First-principles data

With HSE06, we obtain for the (010) surface of MgHgS2 (Cm) (6.2 Å film) an electron affinity of 3.70 eV. With r2SCAN, we obtain for the (110) surface of ZrPd2Ag (P4/mmm) (4.8 Å film) a surface energy of 1.32 J/m2.